Computed values

1. lithium tin antimonide LiSnSb in F-43m, #216: r2SCAN, for the best-conducting or the mean polarisation energy of the lowest plasmon for the best-conducting or the mean polarisation 4.69 eV
2. barium palladium silicide BaPd2Si2 in I4/mmm, #139: r2SCAN, for the best-conducting or the mean polarisation energy of the lowest plasmon for the best-conducting or the mean polarisation 11.91 eV